| Crystal | Space group | Case | Functional | Remark | Result |
|---|---|---|---|---|---|
| RbBe2BO3F2 | R32, No. 155 | - | LDA | - | hole mass (harmonic mean over directions) 2.487 m_e |
| monoclinic GaAlO3 | - | -1.6% axial strain in the [100] direction | PBEsol | - | hole mass (harmonic mean over directions) 3.498 m_e; energy relative to the unstrained cell 1.301 meV/atom; uniaxial stress, positive in tension -2.514 GPa |
| ZnPb3O4 | P4mm, No. 99 | +1% axial strain in the [100] direction | PBE+D3(BJ) | - | hole mass (harmonic mean over directions) 1.961 m_e; energy relative to the unstrained cell 0.059 meV/atom; uniaxial stress, positive in tension 0.083 GPa |
| cubic barium titanate | - | ε_biax = +1.5% in the (001) plane | PBEsol | doubtful | hole mass (harmonic mean over directions) 1.122 m_e |
| CdZnSn4O10 | Amm2, No. 38 | - | LDA | doubtful | hole mass (harmonic mean over directions) 1.222 m_e |
| Hf2ZrTiO8 | C222, No. 21 | ε_biax = +2.4% in the (001) plane | r2SCAN+D3(BJ) | doubtful | hole mass (harmonic mean over directions) 2.320 m_e |
| MoO2Br2 | Cc | +4.5% shear strain between [001] and [010] | rev-vdW-DF2 | - | hole mass (harmonic mean over directions) 1.407 m_e; energy relative to the unstrained cell 3.303 meV/atom; shear stress 1.038 GPa |
| LaBiAl2O6 | P42/mcm | at 12 GPa | r2SCAN | - | hole mass (harmonic mean over directions) 0.782 m_e |
| InGa3N4 | P3m1, No. 156 | - | RPBE | - | hole mass (harmonic mean over directions) 0.386 m_e |
| LuSbO3 | R-3 | - | r2SCAN | - | hole mass (harmonic mean over directions) 3.158 m_e |
| CaZnAsI | Pmm2 | - | PBEsol | doubtful | hole mass (harmonic mean over directions) 1.677 m_e |
| CdZnIn4O8 | F-43m | - | PBE | doubtful | hole mass (harmonic mean over directions) 3.734 m_e |
| HfTi3O8 | C222, No. 21 | ε_biax = -1% in the (001) plane | PBEsol | doubtful | hole mass (harmonic mean over directions) 2.357 m_e |
| InGaS2 | P-6m2 | -2.25% uniaxial strain along [1-100], other dimensions held | PBE+D3(BJ) | - | hole mass (harmonic mean over directions) 0.364 m_e; energy relative to the unstrained cell 3.862 meV/atom; uniaxial stress, positive in tension -2.104 GPa |
| HfZrGe2O8 | C2/m, No. 12 | +1% axial strain in the [010] direction | r2SCAN | - | hole mass (harmonic mean over directions) 1.713 m_e |
| Bi2SSeTe | R3m, No. 160 | - | optB88-vdW | - | hole mass (harmonic mean over directions) 0.231 m_e |
| Ge2SSe | Pmn21 | - | rev-vdW-DF2 | - | hole mass (harmonic mean over directions) 0.314 m_e; shear modulus (Hill average) 20.08 GPa; Young's modulus (Hill average) 48.92 GPa; Poisson's ratio (Hill average) 0.218 |
| Ga3InAlN5 | Cm, No. 8 | - | PBEsol | - | hole mass (harmonic mean over directions) 0.582 m_e |
| Y2Sc2InN5 | R3m | -1.5% biaxial strain in the (11-20) plane | PBE | - | hole mass (harmonic mean over directions) 0.428 m_e; energy relative to the unstrained cell 7.234 meV/atom; mean in-plane stress, positive in tension -5.858 GPa |
| K3Cu3As2 | R-3m, No. 166 | ε_biax = +3% in the (0001) plane | PBE | - | hole mass (harmonic mean over directions) 0.844 m_e; energy relative to the unstrained cell 4.595 meV/atom; mean in-plane stress, positive in tension 0.960 GPa |
| Li2TaNbO6 | R3, No. 146 | +3% shear deformation between [1-100] and [11-20] | PBEsol | - | hole mass (harmonic mean over directions) 1.950 m_e; energy relative to the unstrained cell 2.357 meV/atom; shear stress 2.423 GPa |
| strontium carbide-II | C2/c, No. 15 | -3% [001] uniaxial strain, lateral dimensions fixed | PBE | - | hole mass (harmonic mean over directions) 3.029 m_e; energy relative to the unstrained cell 3.245 meV/atom; uniaxial stress, positive in tension -1.716 GPa |
| TaVNb2O10 | Cm, No. 8 | - | rSCAN | doubtful: the cells may differ in a second way, such as a distortion that only some of them made, so their differences needn't come from the stated change | hole mass (harmonic mean over directions) 2.415 m_e |
| In4Se3S | P3m1, No. 156 | P3m1 ordering, 0% unlike pairs | PBE+D3(BJ) | - | hole mass (harmonic mean over directions) 0.132 m_e; energy relative to the P3m1 order with 17% unlike pairs -0.310 meV/atom |